crystal & space group & case & observed & method & remark & result \\
\hline
LiAgBi2O6 & R32 & - & - & RPBE & doubtful: it includes the strain energy of another functional's geometry & ΔE$_{f}$ -0.62 eV/atom \\
hexagonal Sc$_{3}$In$_{2}$Ga$_{3}$ & P$\bar{6}$m2 & - & - & PET-OMat-S (machine-learned potential) & - & ΔE$_{f}$ -0.34 eV/atom \\
Ba2CaHf3O9 & Amm2 & +2.4% uniaxial strain along [100], other dimensions held & - & DFT-PBE & - & applied uniaxial stress (σ > 0 for tension) 6.632 GPa \\
perovskite caesium cadmium fluoride & - & +3.6% uniaxial strain along [001] & unstrained CsCdF3 (perovskite (cubic), Pm-3m): density = 5.639 g/cm³ (298 K, X-ray) & DFT-r2SCAN & - & volumetric mass density 5.452 g/cm3; mean nearest-neighbour (NN) spacing 2.429 Å; minimum distance from Cd to its nearest neighbors 2.225 Å; maximum distance from Cd to its first-shell neighbors 2.325 Å; average lateral strain -0.830 % \\
hexagonal BaRu$_{2}$ & P6/mmm & - & - & DFT-r2SCAN & - & theoretical band-gap energy 0.00 eV \\
monoclinic KCoSe$_{2}$ & C2/c & - & - & DFT-PBE & not the ground state & theoretical band-gap energy 0.00 eV \\
orthorhombic ZrTi$_{2}$Si$_{2}$Ge & Cmmm & +0.75% uniaxial strain along [100] & - & DFT-PBE & - & maximum distance from Si to its first-shell neighbors 3.043 Å; average lateral strain -0.268 % \\
cubic LuVO$_{3}$ & Pm$\bar{3}$m & - & - & PBEsol+U & - & D(E) averaged from about 0.2 eV below to about 0.2 eV above E$_{F}$ 0.508 states/eV per atom \\
trigonal ordered Ga$_{0.5}$Al$_{0.5}$Sb & P3m1 & +0.75% uniaxial strain along [11-20] & - & DFT-PBEsol & - & average lateral strain -0.176 % \\
AlBP2 & R3m & - & - & DFT-r2SCAN & - & B$_{0}$ 110 GPa \\
monoclinic ordered CuIn$_{0.75}$Al$_{0.25}$O$_{2}$ & C2/m & -0.75% biaxial strain in the (001) plane & - & vdW-DF-cx & - & conduction-band effective mass 0.49 m0 \\
trigonal ordered AlTe$_{0.25}$Se$_{0.5}$S$_{0.25}$ & P3m1 & -0.8% uniaxial strain along [1-100] & - & PBE+D3(BJ) & - & reciprocal of the direction-averaged inverse hole effective mass 0.307 m0; strain energy per atom 0.424 meV per atom; applied uniaxial stress (σ > 0 for tension) -0.653 GPa \\
TiP-type hafnium monophosphide & - & - & - & TPSS & doubtful: the average over energy may be far from the value at the Fermi level itself, and can even change the other way & D(E) averaged from about 0.2 eV below to about 0.2 eV above E$_{F}$ 0.244 states/eV per atom \\
orthorhombic PdPt$_{5}$Ge$_{3}$ & Amm2 & at 12 GPa & - & SCAN & - & D(E) averaged from about 0.2 eV below to about 0.2 eV above E$_{F}$ 0.198 states/eV per atom \\
Al2Co & P4/mmm & - & - & EAM (force field) & doubtful: the cell's symmetry or starting geometry may have kept it from a lower structure & B$_{0}$ 97 GPa \\
tetragonal SnGe$_{2}$Te$_{3}$ & P4/mmm & at 6 GPa & - & PET-OMat-S (machine-learned potential) & - & cell volume per atom 26.0 A^3/atom \\